compound, space group, method, remark, result
RhIr3LaCa, R-3m, HSE06 hybrid DFT, -, DOS near E_F (about ±0.4 eV) 0.507 states/eV per atom
Mn3SrO4, Cmmm, HSE06 hybrid DFT, -, calculated band gap 0.00 eV
RuNi5, Amm2, r2SCAN meta-GGA, doubtful, V/N 11.2 Å3/atom
FeSrBa2S6, I4/m, DFT (PBEsol), -, magnetic moment 0.38 Bohr magnetons per atom